- bare Ru(0001), surface Ru atom (bonded to 9 Ru, and to Cl of the adsorbate; level with the adsorbate-free surface's top heavy atom; one of 8 alike) beside the adsorbed product of the step MoCl4* → MoCl3* + Cl* (earlier: MoCl5 dissociates at its bond to Cl), coverage 0.99 per nm²: r2SCAN ΔSCF on r2SCAN+rVV10 geometries (remark: its lab check passed, but had no case like this; the product may have lower forms) binding energy of the Ru 3d5/2 photoemission line (zero at the Fermi level, calibrated using one measured line) 279.71 eV, binding energy offset of the ruthenium 3d5/2 photoemission peak from the substrate's own peak -0.29 eV, Ru 3d5/2 core-level shift excluding final-state screening, relative to the same line of the substrate -0.22 eV, ΔBE_final(Ru 3d5/2) vs. substrate peak -0.07 eV